Simulation summary

Calculations on PbSi5C3Ge3 (space group P3m1, #156) with DFT (PBEsol) yield a cell volume per atom of 15.5 A^3/atom.
With PBE+D3(BJ), we obtain for Hf4Se7Te (space group Pm) (+1% biaxial strain in the (001) plane) a cell volume per atom of 25.2 A^3/atom.